rhombohedral In$_4$NP$_2$As (R3m, no. 160) by PET-OMat-S+D3(BJ) (machine-learned potential) -> shear modulus (Hill average) 28.23 GPa, Young's modulus (Hill average) 74.23 GPa, elastic constant C11 106.4 GPa, elastic constant C12 44.45 GPa, elastic constant C13 41.45 GPa, elastic constant C33 135.9 GPa
B20 NiSi (P2$_1$3, no. 198), (001)-oriented surface, 6.7 Å slab by GGA-PBEsol -> surface energy 1.13 J/m²
Te2S (C2), Sb substituting for Te, 1 in 16 by DFT-LDA (remark: doubtful: it includes the strain energy of another functional's geometry) -> substitution energy -0.07 eV
In4GaAs5 (Imm2), (100) surface, 8.6 Å film by GGA-PBE -> surface energy 0.45 J/m²
trigonal In$_6$AsSb$_5$ (P3m1, no. 156) by DFT-LDA -> calculated gap between filled and empty levels 0.000 eV
CdSe, thin film exposing the (10$\bar{1}$0) face, roughly 11 Å in thickness, outermost Se sites occupied by Te by GGA-PBEsol -> electron affinity 4.35 eV
tetragonal MgCl$_2$ (P4$_2$/mnm, no. 136), neutral Mg vacancy defect, in-plane strain: -1% biaxial, plane: (001), cell size: 24 atoms, μ_Mg at the Mg-rich limit by PET-OMat-S (machine-learned potential) -> formation energy 7.67 eV
chalcostibite CuSbS2 (Pnma), (100) surface, 9.0 Å film by r²SCAN -> surface energy 0.46 J/m²
trigonal Si$_4$Ge$_3$Sn (P3m1, no. 156), substitutional As impurity at the Sn site, substitution level 1/4 by r²SCAN (remark: doubtful: it includes the strain energy of another functional's geometry) -> substitution energy 0.02 eV
SrLaI4, (001) film, about 9 Å thick, with P for the outermost I by GGA-PBE -> calculated band gap 0.00 eV
trigonal In$_3$NPAs (P3m1, no. 156) by SevenNet-0 (machine-learned potential) -> formation energy 0.03 eV per atom
monoclinic Bi$_3$SbTe$_6$ (Pm, no. 6), two-dimensional (2D) nanosheet, layer count 2 by HSE06@PBE -> calculated band gap 0.77 eV
orthorhombic InAl$_2$N$_3$ (Cmc2$_1$, no. 36), neutral In-on-Al antisite (site 1 of 2), 24-atom cell, μ$_i$ = μ$_i$(pure element) by r²SCAN -> formation energy 3.52 eV
trigonal CuI (P3m1, no. 156), two-dimensional (2D) nanosheet, 1L nanosheet by PBE+D3(BJ) -> mean distance to the nearest neighbour 2.606 Å, height between the outermost atoms 3.884 Å, lattice constant a 4.097 Å
NiO (R-3m), Fe substituting for Ni, under -3% of biaxial strain in the (0001) plane, 1 in 14 by GGA-PBE -> lattice constant a 2.881 Å, lattice constant c 7.535 Å, mean distance from the doped site to its 6 nearest neighbours 2.092 Å, change in volume per atom 0.670 %
tetragonal TiV$_2$MoO$_{10}$ (P4mm, no. 99), substitutional Cl impurity at the O site (next to 1 V), 5% Cl-doped by GGA-PBE (remark: doubtful: the moment doesn't fit the electron count, so bands are partly filled on this k-mesh) -> net spin moment of the cell 0.606 μB, largest spin moment on one atom 0.071 μB